Calculated properties

We ran DFT-HSE06 on Re on Si's site in beta-Si3N4 [P63/m] (net spin 0 μB at charge -3 and 1 μB at charge -4) (remark: one charge is never the lowest (negative U); an unsure charge correction; such values missed their lab check) and found that its full width at half maximum of the emission band at 0 K for hole capture at charge -4 is 0.59 eV.